## Ba3Sr9Bi4Br12 (C2), (20-1) face
r2SCAN meta-GGA results
surface energy per unit area: 0.24 J/m²

## BiSiSe3 (R-3)
r2SCAN+rVV10 results
magnetic moment per atom: 0.00 Bohr magnetons per atom